First-principles data

Task: estimate the DFT-r2SCAN result for phosphorus-doped CdTe (F-43m) with a dopant concentration of 9.0×10²⁰ atoms/cm³ (6.25% of the tellurium replaced) (neutral impurity under periodic boundary conditions, site-symmetry group -43m, cell constrained to the undoped r2SCAN+rVV10 lattice) (remark: not checked against measurements).
Answer: mean nearest-neighbor distance of P 2.514 Å, displacement of P from the lattice site 0.00 Å and mean nearest-neighbor distance of the replaced atom in the undoped host 2.822 Å